Calculated properties

- ZrZn6 (#225): HSE06 (remark: doubtful) N(E) within ~0.2 eV of E_F 0.595 states/eV per atom
- Y3NiLi2Al3 (#189), constrained to the Y3NiZn2Al3 lattice: TM (remark: doubtful: a missing or small moment may come from starting with too little spin, or none) N(E) within ~0.2 eV of E_F 0.939 states/eV per atom
- TiSn (P63/mmc), on the lattice of TiGe: HISS N(E) within ~0.2 eV of E_F 0.266 states/eV per atom, avg. Fermi velocity v_F 4.882 10⁵ m/s
- CrB2 (chromium diboride) (#166): HSE12s+SOC N(E) within ~0.2 eV of E_F 0.208 states/eV per atom
- Ca2PdAu (#225), +1% (110) biaxial strain: PBEsol N(E) within ~0.2 eV of E_F 0.465 states/eV per atom, avg. Fermi velocity v_F 6.854 10⁵ m/s, strain-induced change in total energy 1.369 meV atom⁻¹, average in-plane stress (σ_xx + σ_yy)/2 (tensile > 0) 0.953 GPa
- Mo2PtNi (Cmmm): PBEsol N(E) within ~0.2 eV of E_F 0.882 states/eV per atom, avg. Fermi velocity v_F 3.529 10⁵ m/s, G_H 131.8 GPa, aggregate Young's modulus Y (VRH) 342.2 GPa, ħω_p (directional average) 6.040 eV, directionally averaged resistivity–mean free path product 7.894 10⁻¹⁶ Ω m²
- CoPtNi (#44): r2SCAN N(E) within ~0.2 eV of E_F 0.749 states/eV per atom, avg. Fermi velocity v_F 3.767 10⁵ m/s, spin polarization P close to the Fermi level -62.43 %, G_H 97.74 GPa, aggregate Young's modulus Y (VRH) 256.6 GPa, maximum site-projected spin moment 2.105 μ_B
- Ti2PtCuIn2 (P-6m2): BEEF-vdW N(E) within ~0.2 eV of E_F 0.862 states/eV per atom
- CaCuAl (#187): LDA N(E) within ~0.2 eV of E_F 0.632 states/eV per atom, avg. Fermi velocity v_F 6.079 10⁵ m/s, ΔE (vs. P-62m phase) 77.32 meV atom⁻¹
- AuGaSSe (P63mc): rVV10 N(E) within ~0.2 eV of E_F 0.796 states/eV per atom
- IrCu2 (#164): HSE06 N(E) within ~0.2 eV of E_F 0.513 states/eV per atom, avg. Fermi velocity v_F 5.442 10⁵ m/s, G_H 89.82 GPa, aggregate Young's modulus Y (VRH) 235.2 GPa, second-order elastic constant C11 402.7 GPa, second-order elastic constant C12 151.6 GPa
- TiCo2P2 (#164): r2SCAN N(E) within ~0.2 eV of E_F 0.667 states/eV per atom, ħω_p (directional average) 3.941 eV, ab-plane unscreened plasma frequency 3.819 eV, Drude plasma frequency for light polarized along c 4.174 eV, directionally averaged resistivity–mean free path product 11.76 10⁻¹⁶ Ω m², product of resistivity and electron mean free path in the ab plane 12.00 10⁻¹⁶ Ω m²
- Ti6ZnTe2 (#189): SCAN (remark: doubtful: the average over energy may be far from the value at the Fermi level itself, and can even change the other way) N(E) within ~0.2 eV of E_F 0.695 states/eV per atom
- MgPtPd2 (P4/mmm): HSE12s N(E) within ~0.2 eV of E_F 0.587 states/eV per atom, avg. Fermi velocity v_F 5.375 10⁵ m/s, G_H 49.27 GPa, aggregate Young's modulus Y (VRH) 133.6 GPa, second-order elastic constant C11 190.2 GPa, second-order elastic constant C12 128.9 GPa
- Ba2SrZn2 (#164): r2SCAN N(E) within ~0.2 eV of E_F 1.092 states/eV per atom, ħω_p (directional average) 2.923 eV, ab-plane unscreened plasma frequency 2.650 eV, Drude plasma frequency for light polarized along c 3.405 eV, directionally averaged resistivity–mean free path product 20.60 10⁻¹⁶ Ω m², product of resistivity and electron mean free path in the ab plane 23.70 10⁻¹⁶ Ω m²
- Mo2PtPd3 (Pmm2): optB88-vdW N(E) within ~0.2 eV of E_F 0.703 states/eV per atom